{"compound": "gaseous AuMe", "system": "name: methylgold", "method": "ωB97M-V without VV10//ωB97X-D3(BJ)", "remark": "not checked against measurements", "α_iso (static, electronic) [Å3]": 7.50}
{"compound": "amorphous In-Ga-Zn oxide (In:Ga:Zn = 1:1:4)", "system": "O atom (bonded to 1 In and 3 Zn at 1.91 to 2.13 Å), defect-free, quenched sample 4", "method": "LAK on r2SCAN geometries", "remark": "such values missed their lab check; a learned potential made the glass", "¹⁷O NMR quadrupolar coupling parameter C_Q [MHz]": 2.85}